With r2SCAN+rVV10, we obtain for BaCuBr3 [P21/c] an electron occupation of the 5p subshell per barium atom of 6.0, an occupied Ba 5p band centre relative to the VBM of -12.84 eV, an electron occupation of the 3d subshell per copper atom of 9.8, an occupied Cu 3d band centre relative to the VBM of -0.95 eV, an electron occupation of the 4p subshell per bromine atom of 5.7 and an occupied Br 4p band centre relative to the VBM of -3.10 eV.
With r²SCAN, we obtain for LaPd4P2 [P4_2/mnm, #136] a K0 of 144 GPa.
Calculations on ScPd5Sb [P4/mmm] with r²SCAN yield an elastic tensor component C11 of 201 GPa, an elastic tensor component C12 of 110 GPa, an elastic tensor component C13 of 129 GPa, an elastic tensor component C33 of 196 GPa, an elastic tensor component C44 of 77.0 GPa and an elastic tensor component C66 of 61.1 GPa.
With r²SCAN, we obtain for ErPtGa [Pnma, #62] a Bader volume averaged over Er sites of 15.2 Å³, a Bader volume averaged over Pt sites of 26.1 Å³ and a Bader volume averaged over Ga sites of 15.5 Å³.
Calculations on C10H12Cl2N2 [P2_1/c, #14] with r2SCAN+rVV10 yield an n-type DOS effective mass of 9.0 m_0, a 300 K effective density of conduction-band states NC of 6.8e+20 per cm³, an energy separation to the next conduction band of 0.00 eV, an effective mass (holes) of 3.9 m_0, a valence-band density-of-states effective mass of 9.9 m_0 and a valence-band effective DOS at 300 K of 7.9e+20 per cm³.
Calculations on YMg7Cu5 [Imm2] with r²SCAN yield a bare intraband plasma frequency ħω_p of 4.11 eV, a smallest principal Drude plasma energy ħω_p of 3.80 eV, a lowest plasmon energy of 11.93 eV, a localised surface plasmon Q factor (−ε1/ε2) for 633 nm light of 1.3, a total solar absorptance of an opaque surface of 25 % and a fraction of daylight transmitted by a 10-nm-thick film of 35 %.
With r²SCAN, we obtain for CrFe4Co [P4/mmm] an elastic tensor component C11 of 257 GPa, an elastic tensor component C12 of 135 GPa, an elastic tensor component C13 of 128 GPa, an elastic tensor component C33 of 263 GPa, an elastic tensor component C44 of 119 GPa and an elastic tensor component C66 of 121 GPa.
With r²SCAN, we obtain for K4As2O5 [Cm, #8] a formation enthalpy of -1.72 eV per atom.
With r²SCAN, we obtain for Sr2MnPt4Sb3 [P-4m2, #115] a d ln μ/d ln V of the magnetic moment μ of 0.27 and a K of 97.8 GPa.
Calculations on La4Co3C5 [C2/m, #12] with r²SCAN yield a net magnetic moment μ of 0.00 μ_B/atom.
With r2SCAN+U, we obtain for Ca2CeMoO6 [P2_1/c, #14] a net magnetic moment μ of 0.20 μ_B/atom.
Calculations on Ti4Ru3Rh [Pmmm] with r²SCAN yield a Vzz(Rh) of 1.70 ×10²¹ V/m² and an EFG asymmetry parameter η at the Rh site of 0.53.
Calculations on CsYSeS [P6_3mc, #186] with r2SCAN+rVV10 yield a NN Y–S separation of 2.78 Å, a NN Y–Se separation of 2.87 Å and a NN Cs–S separation of 3.48 Å.
Calculations on Ba3MgAu [C2/m] with r²SCAN yield a Bader volume averaged over Ba sites of 42.1 Å³, a Bader volume averaged over Mg sites of 57.1 Å³ and a Bader volume averaged over Au sites of 41.5 Å³.
With r²SCAN, we obtain for RbNa2AlH6 [R3, #146] a NN Al–H separation of 1.76 Å, a NN Na–H separation of 2.18 Å and a NN Rb–H separation of 2.61 Å.
Calculations on Hf4Cu2AsP [Pm, #6] with r²SCAN yield a formation enthalpy of -0.78 eV per atom.
With r2SCAN+rVV10 shifted to the HSE06 gap, we obtain for RbCuPuCl5 [C2/c, #15] a refractive index at 27° from [001] at a wavelength of 589 nm of 1.79, a refractive index at 589 nm in a direction 48° from the a axis of 1.85 and a refractive index nb at 589 nm of 1.87.
With r²SCAN, we obtain for Zr5CoPt2 [Pbam] an electron occupation of the 4d subshell per zirconium atom of 3.1, a band center ε_4d − EF of occupied Zr states of -2.09 eV, an electron occupation of the 3d subshell per cobalt atom of 7.9, a band center ε_3d − EF of occupied Co states of -2.47 eV, an electron occupation of the 5d subshell per platinum atom of 8.8 and a band center ε_5d − EF of occupied Pt states of -4.09 eV.
With HSE, we obtain for CaBiO2F [P2_1/m, #11] a calculated direct band gap of 4.06 eV, a calculated fundamental gap including spin–orbit effects of 3.40 eV and a calculated SOC-corrected minimum direct gap of 3.90 eV.
Calculations on Li3AgAt4 [I-42m, #121] with r2SCAN+rVV10 yield a me* of 0.25 m_0.
With HSE, we obtain for Rb2Te3 [Pnma, #62] a calculated band-gap energy of 1.39 eV.
Calculations on KNaVSe3 [C2/c, #15] with r2SCAN+rVV10 yield a NN V–Se separation of 2.28 Å, a NN Na–Se separation of 2.80 Å and a NN K–Se separation of 3.41 Å.
Calculations on ScSeS [P-1] with r²SCAN yield an elastic tensor component C45 of -3.9 GPa, an elastic tensor component C46 of 3.7 GPa and an elastic tensor component C56 of -2.7 GPa.
Calculations on B2 ScRh with r²SCAN yield a lightness (L*) of 74, a CIELAB a* of 8, a b* of 21 and a C* of 22.